AlCoNiAg (space group Pmmm) | GGA-PBEsol | net moment 0.23 μB/atom
hexagonal niobium(IV) telluride (space group P6̄m2) | LDA | density of states within about 0.4 eV of the Fermi level 0.792 states/eV per atom
TaWN (space group P4/nmm), (100) surface, 4.6 Å film | rev-vdW-DF2 | density of states within about 0.2 eV of the Fermi level 0.657 states/eV per atom
rhombohedral K₄PtP₂ (space group R3̄m), strontium replacing potassium (6-fold site), 1 in every 16 substituted | SG4 (remark: doubtful: it includes the strain energy of another functional's geometry) | substitution energy -1.29 eV
orthorhombic Mg₂MnGaN₄ (space group Pmn2₁), neutral gallium-on-manganese antisite defect, pure-element reservoirs, 32-atom supercell | r²SCAN | defect formation energy 1.38 eV
YScAu2Ge2 (space group P3m1), Ni substituting for Au (7-fold site), 1 in 8 | r²SCAN | density of states within about 0.4 eV of the Fermi level 0.158 states/eV per atom
monoclinic SrCa₃Au₂P₂ (space group Cm) | GW (G0W0@HSE06) | computed band gap 1.12 eV
hexagonal Nb₄B₂SnGe(112̄0) surface (space group P6̄m2), film 4.9 angstroms in thickness | PET-OMat-S (machine-learned potential) | surface energy 2.26 J/m2
KCuFCl2 (space group I4/mcm), (100) surface, 13.9 Å film | GGA-PBEsol | density of states within about 0.2 eV of the Fermi level 0.227 states/eV per atom
SrZn2O3 (space group Immm) | r²SCAN | lattice constant a 3.322 Å | lattice constant b 4.261 Å | lattice constant c 10.43 Å
hexagonal Sc₂Zn₃Al(101̄0) surface (space group P6₃/mmc), film 4.5 angstroms in thickness | MS-B86bl | density of states within about 0.2 eV of the Fermi level 0.986 states/eV per atom
cubic LaCu₄In (space group F4̄3m), barium replacing lanthanum, 1 in every 4 substituted | HSE06 (remark: doubtful: it includes the strain energy of another functional's geometry) | substitution energy 1.67 eV